Simulation summary

MgHf3N(110) surface (No. 63), slab thickness = 9.4 Å; r²SCAN; surface energy per unit area: 2.2 J/m²
TaNb6Co6(10-11) surface (No. 166), slab thickness = 12.6 Å; GGA-PBEsol; surface energy per unit area: 3.1 J/m²
LaPb(001) surface (No. 141), slab thickness = 22.1 Å; HSE (remark: doubtful: it includes the strain energy of another functional's geometry); surface energy per unit area: 0.5 J/m²
CaMgYZn(110) surface (No. 216), slab thickness = 7.8 Å; GGA-PBEsol; surface energy per unit area: 0.9 J/m²